{"compound": "monoclinic In3SbS6", "space_group": "P2_1/m", "method": "HSEsol", "calculated smallest valence-to-conduction band separation at the same k-point [eV]": 2.28, "calculated band gap including spin-orbit coupling [eV]": 2.22, "ρ [g/cc]": 4.77, "energy relative to competing phases [meV per atom]": 33}
{"compound": "Sr2BiI", "space_group": "I41/amd", "method": "HSE06", "calculated smallest valence-to-conduction band separation at the same k-point [eV]": 1.45, "calculated band gap including spin-orbit coupling [eV]": 1.07}
{"compound": "triclinic TiVO4F·H2O", "space_group": "P1", "method": "HSE06", "calculated smallest valence-to-conduction band separation at the same k-point [eV]": 3.72}
{"compound": "tetragonal Mg3Cs4H10", "space_group": "I4/mmm", "method": "HSE06", "calculated smallest valence-to-conduction band separation at the same k-point [eV]": 4.48}